Formula; System; Theory; Remark; Classical thermal barrier for hole capture from the 1D configuration-coordinate model, starting charge state +1 [eV]
sapphire (Al₂O₃); Hg at the Al position, spin magnetic moments of 1 and 2 μB in charge states +2 and +1, respectively; HISS; "the carrier changes its orbital on the way; from an extrapolated curve; such barriers missed their lab check, and real ones can be far lower"; 0.05